Crystal & Case & Method & Remark & Ru 3d5/2 core-level binding energy relative to E$_F$ (calibrated against one experimental peak) [eV] & Ru 3d5/2 core-level shift with respect to the substrate line [eV] & Ru 3d5/2 initial-state shift vs. the substrate line [eV] & Ru 3d5/2 XPS shift due to final-state effects, measured from the substrate's own peak [eV] \\
\hline
Ru(0001), with a quarter layer of O in hcp hollows (2×2) & surface Ru atom (bonded to 9 Ru, and to I of the adsorbate; 1.2 Å below the adsorbate-free surface's top heavy atom; one of 3 alike) beside intact adsorbed SiI4, coverage 0.99 per nm² & r2SCAN ΔSCF on r2SCAN+rVV10 geometries & its lab check passed, but had no case like this; at best metastable, as a reacted form is lower & 279.63 & -0.37 & -0.35 & -0.02 \\